Computed values

A15 V3Ge [Pm-3n], (321) surface | r2SCAN | surface energy 2.38 J/m2
Sc$_2$Ni$_2$In [P4/mbm, no. 127], (001)-oriented surface, spin-restricted | r2SCAN+rVV10 | surface energy 1.78 J/m2
CuGe$_2$As$_3$ [Cc, no. 9], (11$\bar{1}$)-oriented surface | r2SCAN | surface energy 0.71 J/m2
AlI2Cl5 [Pmn21], (010) surface | r2SCAN+rVV10 | surface energy 0.08 J/m2
ordered Hg$_{0.2}$Cd$_{0.8}$Se [R3m, no. 160], (11$\bar{2}$0)-oriented surface | r2SCAN+rVV10 | surface energy 0.44 J/m2
SnW$_2$O$_8$ [P2/c, no. 13], (100)-oriented surface | r2SCAN | surface energy 0.45 J/m2
BaSn$_3$O$_4$ [P$\bar{6}$2c, no. 190], (21$\bar{3}$0)-oriented surface | r2SCAN | surface energy 0.44 J/m2
Mg$_2$TeO$_5$ [Cmcm, no. 63], (110)-oriented surface | r2SCAN | surface energy 0.84 J/m2
CaHfIr [P4/nmm], (001) surface | r2SCAN | surface energy 0.52 J/m2
MgZnPtO$_4$ [P4$_1$22, no. 91], (210)-oriented surface | r2SCAN | surface energy 1.96 J/m2
CaLa$_2$O$_4$ [Cmce, no. 64], (111)-oriented surface | r2SCAN (remark: perhaps lowered by a distortion) | surface energy 0.75 J/m2
Co$_3$Ni$_{13}$ [Im$\bar{3}$m, no. 229], (211)-oriented surface | r2SCAN+rVV10 | surface energy 2.84 J/m2